First-principles data

## CsGeSbBr6 (space group P312)
MGGAC results
electron effective mass: 0.89 m_0

## Ca5ZnO6 (space group C2/m)
DFT (r2SCAN) results
electron effective mass: 0.42 m_0

## BaYAgSSe2 (space group Cmcm)
DFT (r2SCAN) results
electron effective mass: 0.60 m_0

## Hf2PdNiSi2 (space group R3m)
DFT (LDA) results
remark: doubtful
electron effective mass: 0.68 m_0

## Sb4Te3SeBr4 (space group P3m1)
optB86b-vdW results
electron effective mass: 0.21 m_0

## Cd3Zn2S2Te3 (space group R3m)
DFT (r2SCAN) results
electron effective mass: 0.12 m_0

## LaYAl2O6 (space group Imm2)
DFT (PBEsol) results
electron effective mass: 0.78 m_0

## SnSe (space group P2_1/m), two-dimensional structure, 1 ML
hybrid DFT (HSE06) results
remark: doubtful: the cells may differ in a second way, such as a distortion that only some of them made, so their differences needn't come from the stated change
electron effective mass: 0.12 m_0

## BiIn3Se6 (space group P2_1/m)
DFT (r2SCAN) results
electron effective mass: 0.34 m_0

## Ba2N6BrCl (space group Pm)
DFT (r2SCAN) results
electron effective mass: 0.99 m_0

## HgZn2S3 (space group Fdd2)
BEEF-vdW results
electron effective mass: 0.13 m_0

## AuGaSe2 (space group Pna2_1)
DFT (r2SCAN) results
electron effective mass: 0.30 m_0

## InAl3SbAs3 (space group P1)
DFT (PBEsol) results
electron effective mass: 0.09 m_0

## MgPSe3 (space group R-3), two-dimensional structure, 2-layer-thick film
MVS results
electron effective mass: 0.43 m_0

## Mg2Zn4In3GaO12 (space group Pm)
DFT (PBEsol) results
electron effective mass: 0.17 m_0

## Pd2GeO6 (space group C2/m), two-dimensional structure, 1 ML
rVV10 results
electron effective mass: 1.64 m_0